{"compound": "ScInSe3", "space_group": "R3m", "system": "on the lattice of YInSe3", "method": "rev-vdW-DF2", "single-crystal elastic constant C33 [GPa]": 22.42, "single-crystal elastic constant C44 [GPa]": 10.01, "Voigt-Reuss-Hill Poisson ratio ν_VRH": 0.202}
{"compound": "Mo4WSc", "space_group": "C2/m", "system": "uniaxially strained by +2% along [001]", "method": "r²SCAN", "volume per atom [A^3/atom]": 16.5}